DFT results

orthorhombic InSnSb₂ (space group Cmmm) / HSE / computed E_gap 0.00 eV
Zn2Al (space group Cmmm) / r2SCAN+rVV10 / computed E_gap 0.00 eV